Calculated properties

1. NiCo3O4 (No. 221): r²SCAN+U calculated band gap 2.66 eV
2. Sr21Sm2O24 (No. 10): DFT-HSE06 (remark: 4f levels left out) calculated band gap 4.60 eV
3. Gd10Lu3Sc3O24 (No. 148): DFT-r2SCAN calculated band gap 3.89 eV
4. Na2MgI2Br2 (No. 65): DFT-HSE06 calculated band gap 4.76 eV
5. LiBeAl3Si33C36 (No. 8): DD-r²SCANH calculated band gap 3.32 eV
6. tetragonal PbTeO3: DFT-HSE06 calculated band gap 3.83 eV
7. TeS (No. 152): HSE06 with spin-orbit coupling calculated band gap 1.18 eV
8. LiAgSiTe3 (Cc): DFT-HSE06 calculated band gap 1.83 eV